Simulation summary

Calculations on orthorhombic GaPd4 [Cmmm] with TM yield a density of electronic states g(E) within roughly 0.2 eV on either side of the Fermi level of 0.542 states/eV per atom.
With DFT (PBEsol), we obtain for cubic Cu3Pt [Pm-3m] a density of electronic states g(E) within roughly 0.2 eV on either side of the Fermi level of 0.488 states/eV per atom and an average v_F of 5.543 10⁵ m/s.
With hybrid DFT (HSE06), we obtain for monoclinic AlNiLa [C2/m] a density of electronic states g(E) within roughly 0.2 eV on either side of the Fermi level of 0.393 states/eV per atom.
Calculations on CoIrGe2 [Pmn21] (-2% uniaxial strain along [010]) with DFT-LDA yield a density of electronic states g(E) within roughly 0.2 eV on either side of the Fermi level of 0.740 states/eV per atom.
Calculations on hexagonal GaAgHf [P-6m2] with PBEsol+SOC yield a density of electronic states g(E) within roughly 0.2 eV on either side of the Fermi level of 0.559 states/eV per atom and an average v_F of 4.548 10⁵ m/s.
With r²SCAN-L, we obtain for hexagonal TiAs (titanium monoarsenide) [P6_3/mmc] a density of electronic states g(E) within roughly 0.2 eV on either side of the Fermi level of 0.512 states/eV per atom.
Calculations on orthorhombic SnGe5 [Imm2] ((010) plane strained biaxially by +4.5%) with DFT (PBEsol) yield a density of electronic states g(E) within roughly 0.2 eV on either side of the Fermi level of 0.079 states/eV per atom, an E_strained − E_unstrained of 37.98 meV per atom and an avg. in-plane stress (+ = tension) of 5.099 GPa.
With DFT (r2SCAN), we obtain for tetragonal IrLaCa2Ba [P4/mmm] (constrained to the BaCa2LaNi lattice) a density of electronic states g(E) within roughly 0.2 eV on either side of the Fermi level of 0.791 states/eV per atom, a direction-averaged Drude plasma frequency of 2.734 eV, an in-plane Drude plasma frequency of 2.744 eV, a Drude plasma frequency for light polarized along c of 2.716 eV, a directionally averaged resistivity–mean free path product of 24.43 10⁻¹⁶ Ω m² and an ab-plane ρ × λ of 24.18 10⁻¹⁶ Ω m².
With hybrid DFT (HSE06), we obtain for rhombohedral AlZn [R-3m] a density of electronic states g(E) within roughly 0.2 eV on either side of the Fermi level of 0.257 states/eV per atom.
With WC, we obtain for A15 AuTi3 a density of electronic states g(E) within roughly 0.2 eV on either side of the Fermi level of 0.986 states/eV per atom.
Calculations on tetragonal Al3RuFe2 [P4/mmm] with DFT (PBEsol) yield a density of electronic states g(E) within roughly 0.2 eV on either side of the Fermi level of 0.936 states/eV per atom, a spin polarisation near the Fermi level of -50.18 %, a G_Hill of 110.0 GPa, a VRH Young's modulus of 276.9 GPa, an elastic modulus C11 of 287.3 GPa and an elastic modulus C12 of 119.3 GPa.
With optB88-vdW, we obtain for B2 NiAl [Pm-3m] a density of electronic states g(E) within roughly 0.2 eV on either side of the Fermi level of 0.417 states/eV per atom and an average v_F of 7.039 10⁵ m/s.